Computed values

Q: What does r²SCAN ΔSCF on r²SCAN+rVV10 geometries give for a Cl atom (bonded to Si, and to Hf of the surface) of intact adsorbed SiMe3Cl on fluorinated monoclinic HfO2(001), with 7.6 bridging F per nm² (coverage 0.95 per nm²) (remark: its lab check passed, but had no case like this; one of several forms of this termination; the surface is metastable, as it has a lower form; at best metastable, as a reacted form is lower)?
A: The core-level Cl 2p3/2 binding energy (from the vacuum level of the adsorbate-free surface, calibrated to one measured line) is 205.64 eV.